DFT results

Crystal  Symmetry  Case  Method  Remark  Result
Ni₃Fe₂Mn(100) slab  C2/m  7.4 Å film  SOGGA  doubtful: it includes the strain energy of another functional's geometry  surface formation energy 2.70 J m-2
NiScMg  -  (001) slab, about 8 Å thick (on the ordered crystal's own axes), with Cd for the outermost Mg  PBEsol  -  average DOS within approximately ±0.2 eV of the Fermi level 0.885 states/eV per atom